DFT results

When rubidium lead chloride (RbPbCl3) in I4/mcm is calculated with DFT-PBEsol, the formation energy per atom is -1.5 eV/atom.
We ran DFT-PBEsol on Nb2Ti3Cu4 intermetallic in P-3m1 (lattice fixed to that of Nb2Ti3Mo4) and found that its calculated band gap E_g is 0.0 eV.
We ran DFT-PBEsol on HgMg3SSe3 in Pm (remark: without LO-TO splitting) and found that its highest optical phonon frequency at Γ is 323 1/cm.
We ran DFT-PBEsol on TiNb6Ga in Amm2 and found that its formation energy per atom is -0.1 eV/atom.
We ran HSE06+BSE on C8H10P2 in P21/c and found that its E_B of the lowest-lying direct exciton is 2.266 eV.
We ran PET-OMat-S (machine-learned potential) on AsAuC2Ti4 in P-6m2 (+1.5% [11-20] uniaxial strain) and found that its strain energy is 1.476 meV/atom and its uniaxial tensile stress (negative in compression) is 2.391 GPa.
When vanadium aluminum oxide (V2AlO6) in C2/m is calculated with DFT-PBEsol, the N(E) within ~0.2 eV of E_F is 0.398 states/eV per atom, the degree of spin polarisation around E_F is 81.36 % and the highest spin magnetic moment among all atomic sites is 0.484 μ_B.
When Ag2CuFeO8Sb2 in P-4 is calculated with PET-OMat-S (machine-learned potential) (remark: doubtful: it relaxed to a cell whose proportions differ from the given one's by over 8%), the elastic constant C44 is 9.92 GPa, the Poisson's ratio (Voigt–Reuss–Hill average) is 0.382, the v_L (polycrystal) is 3.346 km s⁻¹, the speed of sound (shear waves, polycrystal) is 1.461 km s⁻¹ and the θ_D from the mean sound velocity is 193.8 K.
We ran DFT-r2SCAN on scandium titanium oxide (Sc2TiO) in P63/mmc and found that its lattice parameter a is 3.129 Å, its unit-cell parameter c is 15.13 Å, its crystallographic density D_x is 3.980 g/cc, its mean nearest-neighbour distance is 2.450 Å, its minimum first-shell coordination distance d_min of O is 2.256 Å and its maximum distance from O to its first-shell neighbors is 2.256 Å.
We ran PET-OMat-S+D3(BJ) (machine-learned potential) on Br4Cl2Cs2Te in I4/mmm and found that its volume is 35 Å^3/atom.
We ran DFT-HSE06 on Mg2InAl2 intermetallic in P2/m and found that its calculated band gap E_g is 0.0 eV.
When Gd4PtHg2Ga intermetallic in Pmmm (-1.5% [010] uniaxial strain) is calculated with HISS, the volume is 25 Å^3/atom.